First-principles data

Zr3TaC2N2(11-20) (R-3m), 8.0 Å film by HSE06 -> density of states within about 0.2 eV of the Fermi level 0.298 states/eV per atom
Ca2Pt3InAl4 (P-4m2), neutral Ca interstitial, 30-atom cell, from the pure elements by PET-MAD-S 1.6 (machine-learned potential) -> formation energy 2.31 eV
InGa4PAs4 (R3m), (11-20) surface, 6.0 Å film by HSE06 -> ionization potential 5.49 eV
ZrCuGeAs (P4/nmm), Si dopant on a Ge site, 25% Si by HSE06 -> density of states within about 0.4 eV of the Fermi level 0.160 states/eV per atom
Cd3S2Te (P63mc) by HISS -> calculated smallest direct gap 1.157 eV
2H-SnS2, two-dimensional (2D) nanosheet, 3 layers by PBEsol+D3(BJ) -> electron affinity 5.24 eV [measured: SnS2 (P-3m1): electron affinity 4.2 eV]
CuAl2-type Cr2B, S dopant on a B site, 1 in 8 by BEEF-vdW (remark: doubtful: it includes the strain energy of another functional's geometry) -> substitution energy 1.25 eV
InGaN2 (Amm2) by r²SCAN -> lattice constant a 3.342 Å, lattice constant b 13.47 Å, lattice constant c 9.483 Å
WMo3S4Se4 (P-6m2), neutral S-on-Se antisite (next to 3 Mo), 36-atom cell, from the pure elements by rev-vdW-DF2 -> formation energy -0.57 eV
AlSBr (C2/m), Mg dopant on an Al site, 1 in 12 by r2SCAN+D3(BJ) -> substitution energy 1.03 eV
Cd4S3Te (Cm), (010) surface, 10.6 Å film by BLYP -> electron affinity 3.79 eV
V5Pd7(100) (C2/m), 12.2 Å film by LDA -> density of states within about 0.2 eV of the Fermi level 1.167 states/eV per atom